Calculated properties

When a Ga atom (neighbours O at 1.81, 1.84, 1.85 and 1.89 Å; nearest metal Ga at 3.08 Å; 4.64 Å from the defect) at an O vacancy (charge +1; the missing O was bonded to 3 Ga; nearest metals Ga at 2.0 Å, Ga at 2.0 Å, Ga at 2.4 Å, In at 3.4 Å and Ga at 3.7 Å) in amorphous InGaO_x (In/Ga = 1/1) is calculated with DFT-r2SCAN (remark: not checked against measurements; a learned potential made the glass; it may ionize in a larger cell; this method's Ga and In couplings were 30 to 70% too small in two measured radicals; the isotropic part lacks core polarization; this form is never the stable one in HSE06), the isotropic ⁶⁹Ga hyperfine coupling is 133 MHz, the principal ⁶⁹Ga hyperfine value (smallest in size) is 129 MHz, the principal ⁶⁹Ga hyperfine value (middle in size) is 130 MHz and the principal ⁶⁹Ga hyperfine value (largest in size) is 140 MHz.
We ran LAK on parkerite-type Bi2Pd3Se2 (r2SCAN-relaxed structure, c < b < a) and found that its mean Fermi velocity is 6.53 ×10⁵ m/s.
We ran transition-state theory on HSE06-D3(BJ)//r2SCAN+rVV10 on the reaction MoOF5* + H2 → MoHOF4* + HF on amorphous Al2O3 with 7.2 OH per nm², carrying the product of MoF6 → MoF5* + F* (with one of the surface's O pulled off it and onto the Mo in the product's settled form, so that the unit has no bond to the surface) (surface cell area 1.11 nm², p = 10 Pa) (remark: not checked against measurements; one patch of a glass that a learned potential made; the precursor's own reaction is doubtful; the slab has a lower form) and found that its Arrhenius activation energy of the reaction from the adsorbed state (250 °C) is 1.68 eV, its log10 of the rate constant of the reaction from the adsorbed state in s⁻¹ (250 °C) is -5.3, its log10 of the reverse rate constant in s⁻¹ (250 °C) is 3.0, its Arrhenius activation energy of desorption of the gaseous product (250 °C) is 0.42 eV, its log10 of the rate constant of desorption of the gaseous product in s⁻¹ (250 °C) is 11.7 and its log10 of the reaction probability per collision (250 °C) is -18.6.
We ran HSE06 on r2SCAN geometries on a Zn atom (bonded to 4 O; 3.87 Å from the defect) at an O vacancy (charge +2; the missing O was bonded to 1 Ga and 3 Zn; nearest metals Zn at 2.0 Å, Zn at 2.5 Å, Zn at 2.7 Å, Ga at 2.8 Å and Ga at 3.1 Å) in amorphous InGaZnO_x (In/Ga/Zn molar ratio 1/3/6) (remark: such values missed their lab check; a learned potential made the glass; includes a lasting rearrangement of the glass) and found that its quadrupole coupling C_Q of ⁶⁷Zn is -25.2 MHz.
When a free-standing (110) film of 13 cation layers cut from anatase (I41/amd) TiO2 (bare) is calculated with r2SCAN+rVV10 (remark: not checked against measurements; the k-mesh can miss a band edge), the ionisation energy (mean of both faces) is 7.27 eV, the electron affinity (mean of both faces) is 4.60 eV and the calculated band gap (counting any surface states) is 2.67 eV.
When an isolated pair of neutral Be and Kr atoms (lowest electronic state found, relative to the separate atoms) is calculated with scalar-relativistic CCSD(T) (remark: not checked against measurements), the interaction energy (1.4 Å apart) is 9.169 eV, the interaction energy (1.5 Å apart) is 6.486 eV, the interaction energy (1.6 Å apart) is 4.702 eV, the interaction energy (1.8 Å apart) is 2.687 eV, the interaction energy (2 Å apart) is 1.691 eV and the interaction energy (2.2 Å apart) is 1.118 eV.
We ran RPBE//r2SCAN+rVV10 on the reaction Al* + F* + SiCl4(g) → AlCl* + SiFCl3(g) at a top Al atom (originally bonded to 5 F) on α-AlF3(11-20) (1.39 nm² cell) (remark: not checked against measurements) and found that its reaction energy of the ligand's uptake is -0.09 eV.
When a Cl atom (bonded to B) of intact adsorbed BCl3 on Ir(111)-(2×2) with 0.25 ML of O in fcc sites (surface concentration Γ = 0.98 nm⁻²) is calculated with RPBE ΔSCF on r2SCAN+rVV10 geometries (remark: not checked against measurements; partly dissociated, with a bond stretched by over 18%; a bond of the surface opens), the core-level Cl 2p3/2 binding-energy shift (relative to Cl bonded to B in gaseous BCl3, after adding the adsorbate-free surface's work function) is -2.74 eV.
When an interstitial Ir atom (Ir_i) in low quartz (O2Si) (spin magnetic moments of 2 and 1 μB in charge states +1 and 0, respectively, metastable in charge state +1) is calculated with DD-r2SCAN (remark: such values missed their lab check), the vertical emission energy if radiative (electron capture at charge +1) is 2.50 eV, the vertical photoionization energy (electron release from charge 0) is 6.57 eV, the vertical emission energy if radiative (hole capture at charge 0) is 4.01 eV and the vertical photoionization energy (hole release from charge +1) is 8.08 eV.
We ran LAK on r2SCAN geometries on an O atom (bonded to 1 In and 2 Ga; 3.10 Å from the defect) at an O vacancy (charge +2; the missing O was bonded to 2 In, 1 Ga and 1 Zn; nearest metals In at 2.3 Å, In at 2.3 Å, Zn at 2.5 Å, Ga at 2.9 Å and Ga at 3.2 Å) in amorphous InGaZnO4 (remark: such values missed their lab check; a learned potential made the glass) and found that its quadrupole coupling C_Q of ¹⁷O is 4.03 MHz.
When the reaction SiCl3F* → SiCl3* + F* on Si-terminated tetragonal MoSi2(112) is calculated with rev-vdW-DF2, the F-Si distance in the transition state (breaking bond) is 1.76 Å, the magnitude of the transition state's imaginary frequency (rigid slab) is 138 cm-1, the net Bader charge on the adsorbate in the transition state is -0.47 e and the zero-point correction to the forward barrier is -0.04 eV.
When HF2⁻-induced silicon–oxygen bond cleavage in Si(OH)3–OB(OH)3⁻ (a molecular model of borosilicate glass) in aqueous medium (3 additional explicit water molecules, 1 M etchant, associative mechanism) is calculated with r2SCAN-D4/SMD//B3LYP-D4 (remark: this method missed its lab check; continuum solvation is poor at so high a charge), the Gibbs energy of the reactant complex relative to the separated reactants (25 °C) is -7.7 kJ/mol, the Gibbs energy of the first transition state relative to the separated reactants (Si-F forms, 25 °C) is 45.2 kJ/mol, the Gibbs energy of the intermediate relative to the separated reactants (adduct, 25 °C) is 35.6 kJ/mol, the Gibbs energy of the second transition state relative to the separated reactants (Si-O breaks and 2 H transfers, 25 °C) is 42.8 kJ/mol and the Gibbs energy of the product complex relative to the separated reactants (25 °C) is -10.3 kJ/mol.
When N on Si's site with added H near the interface of Al2O3 on Si(001) (3.5 Å into the Si from interface 1, the upper (001) face of Si against Al2O3) is calculated with DFT-r2SCAN (remark: one site in one model; the passivant doesn't stay bonded at the defect; not checked against measurements), the binding energy (positive if bound) relative to a free H atom (charge 0 before and after) is 3.05 eV, the binding energy (positive if bound) relative to a free H atom (Fermi level at mid-gap of Si) is 3.05 eV and the binding energy (positive if bound) relative to a free H atom (Fermi level at the CBM of Si) is 2.91 eV.
We ran RPBE//rev-vdW-DF2 on scission of SiH2Cl* into SiHCl* and H* on the (011) face of IrSi terminated by Si (axes b < a < c) and found that its activation barrier from the adsorbed reactant is 0.22 eV.
We ran rev-vdW-DF2 on the decomposition of surface-bound NHNH to 2 surface-bound NH fragments on the Mo(110) facet (remark: not checked against measurements) and found that its reaction energy (each species adsorbed separately) is -2.44 eV.
When near-interfacial V_O defect with one N atom added, a-Al2O3 on a-InGaZnO4 (2.5 Å into the a-InGaZnO4 from interface 2) is calculated with DFT-r2SCAN (remark: one site in one model; the glass itself may hold the carrier; includes a wider rearrangement of the stack; the same calculation in HSE06 missed its lab check), the transition level above valence band of amorphous InGaZnO4 (+2/-1) is 1.09 eV.